DFT results

When Hf3Se2Te4 (P-3m1) is calculated with r²SCAN+D3(BJ), the N(E) within ~0.2 eV of EF is 0.213 states/eV per atom, the G_Hill is 20.72 GPa, the Hill-averaged Young's modulus is 49.90 GPa, the elastic stiffness coefficient c11 is 87.66 GPa, the elastic stiffness coefficient c12 is 14.77 GPa and the elastic stiffness coefficient c13 is 9.13 GPa. When LaCoNiAs2 (P4/nmm) is calculated with GGA-PBEsol, the N(E) within ~0.2 eV of EF is 0.562 states/eV per atom. When Cd2SeTe (Pmmn) is calculated with WC, the N(E) within ~0.2 eV of EF is 0.346 states/eV per atom. We ran HSE on VWIn (P3m1) (on the lattice of VWAl) and found that its N(E) within ~0.2 eV of EF is 0.151 states/eV per atom and its Fermi velocity averaged over the Fermi surface is 7.136 10⁵ m/s. When Ta3Bi4 (I4/mmm) (on the lattice of Ta3Sb4) is calculated with r²SCAN, the N(E) within ~0.2 eV of EF is 0.491 states/eV per atom. We ran GGA-PBEsol on GdY2Ag3In3 (Amm2) (-0.5% biaxial strain in the (001) plane) and found that its N(E) within ~0.2 eV of EF is 0.456 states/eV per atom, its spin polarization P close to the Fermi level is -6.57 %, its maximum atom-resolved spin moment is 6.815 μB, its energy relative to the unstrained structure is 0.548 meV atom⁻¹ and its avg. in-plane stress (+ = tension) is -0.686 GPa. We ran GGA-PBEsol on Ga3Al2N4P (R3m) and found that its N(E) within ~0.2 eV of EF is 0.076 states/eV per atom. When Hf2TaSe6 (R-3) (-0.8% biaxial strain in the (0001) plane) is calculated with OFR2, the N(E) within ~0.2 eV of EF is 0.398 states/eV per atom. When TaS2 (tantalum disulphide) (P4_2/mnm) is calculated with r²SCAN, the N(E) within ~0.2 eV of EF is 0.447 states/eV per atom. We ran HSE on Zr4HfSiN2 (P-6m2) (+2.4% biaxial strain in the (0001) plane) and found that its N(E) within ~0.2 eV of EF is 0.532 states/eV per atom. We ran PBEsol+U on ErZrCo2 (P4/mmm) and found that its N(E) within ~0.2 eV of EF is 0.748 states/eV per atom, its Fermi velocity averaged over the Fermi surface is 3.254 10⁵ m/s, its spin polarization P close to the Fermi level is -3.66 % and its maximum atom-resolved spin moment is 2.939 μB. When LaZnGa3 (I-4m2) (+5.4% shear strain between [100] and [001]) is calculated with r²SCAN, the N(E) within ~0.2 eV of EF is 0.222 states/eV per atom, the energy relative to the unstrained structure is 6.117 meV atom⁻¹ and the shear stress component is 2.429 GPa. We ran HSE on TiZnGa (P63/mmc) and found that its N(E) within ~0.2 eV of EF is 0.221 states/eV per atom, its G_Hill is 85.31 GPa, its Hill-averaged Young's modulus is 207.3 GPa, its elastic stiffness coefficient c11 is 238.4 GPa, its elastic stiffness coefficient c12 is 81.73 GPa and its elastic stiffness coefficient c13 is 57.40 GPa. We ran HSE on Ti2Ni3Si4 (P-3m1) and found that its N(E) within ~0.2 eV of EF is 0.294 states/eV per atom. When Sn3Te4 (R-3m) is calculated with HSE, the N(E) within ~0.2 eV of EF is 0.181 states/eV per atom. We ran vdW-DF on Y3C (R-3m) and found that its N(E) within ~0.2 eV of EF is 1.121 states/eV per atom and its Fermi velocity averaged over the Fermi surface is 1.838 10⁵ m/s. When Ru2CoSn (F-43m) (on the lattice of Fe2CoSn) is calculated with MS1, the N(E) within ~0.2 eV of EF is 0.937 states/eV per atom, the Fermi velocity averaged over the Fermi surface is 2.954 10⁵ m/s, the spin polarization P close to the Fermi level is 20.39 % and the maximum atom-resolved spin moment is 1.568 μB. When Sc2CoSnGe (C2/m) is calculated with optB88-vdW, the N(E) within ~0.2 eV of EF is 0.613 states/eV per atom. We ran MS2 on CrCu2 (I4/mmm) (remark: not the ground state; doubtful) and found that its N(E) within ~0.2 eV of EF is 0.826 states/eV per atom and its Fermi velocity averaged over the Fermi surface is 3.459 10⁵ m/s. When WRhCoCu (F-43m) is calculated with r²SCAN-L, the N(E) within ~0.2 eV of EF is 0.610 states/eV per atom, the Fermi velocity averaged over the Fermi surface is 2.363 10⁵ m/s, the spin polarization P close to the Fermi level is 78.05 % and the maximum atom-resolved spin moment is 1.070 μB. We ran HSE on CoPdNi4 (Pm) and found that its N(E) within ~0.2 eV of EF is 0.238 states/eV per atom, its spin polarization P close to the Fermi level is -12.27 % and its maximum atom-resolved spin moment is 2.172 μB. We ran MN12-SX on Hf2NbMo3 (R-3m) and found that its N(E) within ~0.2 eV of EF is 0.402 states/eV per atom. When MoCu (Pmma) is calculated with vdW-DF3-opt1, the N(E) within ~0.2 eV of EF is 0.730 states/eV per atom and the Fermi velocity averaged over the Fermi surface is 3.829 10⁵ m/s. We ran r²SCAN on TiBi2AlO6 (R3) and found that its N(E) within ~0.2 eV of EF is 0.265 states/eV per atom. When NbInF3 (Pm-3m) is calculated with rev-vdW-DF2, the N(E) within ~0.2 eV of EF is 1.300 states/eV per atom. When Ti2NbVSi4 (Pmmm) is calculated with OFR2, the N(E) within ~0.2 eV of EF is 0.534 states/eV per atom. When In2Si5 (R-3m) is calculated with WC (remark: doubtful), the N(E) within ~0.2 eV of EF is 0.386 states/eV per atom. We ran r²SCAN on TaW2Co (Fm-3m) (remark: not the ground state) and found that its N(E) within ~0.2 eV of EF is 0.543 states/eV per atom, its Fermi velocity averaged over the Fermi surface is 2.831 10⁵ m/s, its spin polarization P close to the Fermi level is 34.06 % and its maximum atom-resolved spin moment is 1.698 μB. We ran WC on β1-Cu3Al (Fm-3m) (-1.5% biaxial strain in the (110) plane) and found that its N(E) within ~0.2 eV of EF is 0.263 states/eV per atom, its Fermi velocity averaged over the Fermi surface is 11.77 10⁵ m/s, its energy relative to the unstrained structure is 5.423 meV atom⁻¹ and its avg. in-plane stress (+ = tension) is -5.156 GPa. When Au2Mn (I4/mmm) is calculated with r²SCAN, the N(E) within ~0.2 eV of EF is 0.321 states/eV per atom, the Fermi velocity averaged over the Fermi surface is 8.683 10⁵ m/s, the spin polarization P close to the Fermi level is -13.04 % and the maximum atom-resolved spin moment is 4.223 μB. Measurements on it find an ordered moment of 3.04 μB (tetragonal, for Mn, 290 K). When W3Pd2 (I4/mmm) (on the lattice of Nb3Pd2) is calculated with r²SCAN, the N(E) within ~0.2 eV of EF is 0.737 states/eV per atom. We ran GGA-PBEsol on InScBi (P4/nmm) and found that its N(E) within ~0.2 eV of EF is 0.894 states/eV per atom.